K2NpGeSe4 (P2/m) by HSE06 -> calculated band gap 1.44 eV
Sc3Ni3Si (C2/m, no. 12) by r2SCAN -> unscreened plasma energy of the conduction electrons 2.98 eV, lowest unscreened intraband plasma energy over electric-field directions 1.83 eV, energy of the lowest plasmon mode 14.51 eV, localised surface plasmon Q factor (−ε1/ε2) for 633 nm light 0.19, solar-weighted absorptance of an optically thick sample 41 %, VLT (10 nm film) 27 %
Ti3Rh2Sn3 (P-62m, no. 189) by r2SCAN -> absolute local spin moment on Ti including SOC 0.38 μ_B, total spin magnetic moment with spin-orbit coupling 0.49 μB per formula unit
YbOsF6 (Fm-3m, no. 225) by r2SCAN -> cell volume per atom 18.2 Å3/atom
Zr3InC (Cmcm) by r2SCAN -> real permittivity ε′ at 633 nm 4.8, imaginary permittivity ε″ at 633 nm 17
AgTe2Se (R3m, no. 160) by r2SCAN+rVV10 -> Fermi-level DOS projected onto Ag 4d orbitals (per eV per Ag atom) 0.053, Fermi-level DOS projected onto Te 5s orbitals (per eV per Te atom) 0.029, Fermi-level DOS projected onto Te 5p orbitals (per eV per Te atom) 0.83, Fermi-level DOS projected onto Se 4p orbitals (per eV per Se atom) 0.57
Na2TiCl6 (R-3) by r2SCAN+rVV10 -> mean Bader basin volume V_Bader of Na 9.3 Å3, mean Bader basin volume V_Bader of Ti 8.2 Å3, mean Bader basin volume V_Bader of Cl 31.1 Å3
CoZn2Si (P63/mmc, no. 194) by r2SCAN -> R(450 nm) 46 %, R(550 nm) 45 %, R(633 nm) 45 %, R(650 nm) 45 %
Ba4CaCu2Fe4F28 (C2, no. 5) by r2SCAN+U -> m*_DOS (electrons) 15 mₑ, CB effective density of states at 300 K 1.5e+21 cm⁻³, energy separation to the next conduction band of the same spin 0.00 eV, density of states effective mass of holes 16 mₑ, effective valence band density of states (300 K) 1.6e+21 cm⁻³, energy offset ΔE to the next same-spin valence band 0.01 eV
Ba2CrNbO6 (Fm-3m, no. 225) by r2SCAN+U -> C11 309 GPa, C12 101 GPa, C44 114 GPa
TlInHfBr6 (P-31c) by r2SCAN+rVV10 -> magnitude of e²qQ/h at the Br site 104 MHz, highest Br NQR frequency 57.0 MHz
Mg2AuIn (P4/mmm) by r2SCAN -> elastic shear modulus 19.7 GPa, E 53.3 GPa, Poisson's coefficient ν 0.35, crystallographic density Dx 7.43 g cm⁻³, incompressibility K 59.3 GPa, universal elastic anisotropy (AU) 1.2
PdCr2Te6 (P-31m, no. 162) by r2SCAN+rVV10 -> electronic density of states N(EF) with SO coupling 0.43 per eV per atom
BaMgIn2Sn (Imm2) by r2SCAN -> crystallographic density Dx 5.66 g cm⁻³
Fe6CoIr (P4/mmm) by r2SCAN -> Vzz(Co) 0.02 ×10²¹ V/m²
Rb2Zn2Te2S (C2/m, no. 12) by r2SCAN+rVV10 -> E_above_hull 39 meV/atom, cohesive energy 2.85 eV atom⁻¹, crystallographic density Dx 4.53 g cm⁻³, formation energy per atom including spin-orbit coupling -0.976 eV atom⁻¹
K3Na2InO4 (P21/c, no. 14) by r2SCAN -> conduction-band effective mass at 17° from the c axis 0.41 mₑ, electron effective mass perpendicular to that direction 0.42 mₑ
KSr3Br7 (C2/m, no. 12) by r2SCAN+rVV10 shifted to the HSE06 gap -> energy at which direct absorption first reaches 1 per micrometre 5.41 eV, calculated absorption onset relative to the band gap 0.35 eV, energy at which direct absorption first reaches 10 per micrometre 6.24 eV, absorption coefficient at 589 nm from direct transitions 0.00 per μm, η_max of an ideal 0.5 μm thick solar cell (direct transitions only) 0.0 %
C22H12S2 (P1) by r2SCAN with spin–orbit coupling -> r2SCAN Eg w/ SOC 1.39 eV
ScHf2Ru3 (P4/mmm) by r2SCAN -> position of the reflectivity dip 460 nm, reflectance at the local minimum of the reflection spectrum 43 %
Ti4GaC2Se (P-6m2, no. 187) by r2SCAN -> R(450 nm) 42 %, R(550 nm) 48 %, R(633 nm) 49 %, R(650 nm) 49 %
CaZn5Al7 (Imm2, no. 44) by r2SCAN -> imaginary part of the interband dielectric function at 3 eV 11, imaginary part of the interband dielectric function at 5 eV 2.5
high-pressure δ-V2O5 by r2SCAN -> electron effective mass 1.40 mₑ
Pd5CuAl4 (P4/mmm) by r2SCAN -> spectral width of the hyperbolic regime 0.00 eV, ⟨ε2^inter⟩ (800–2500 nm) 17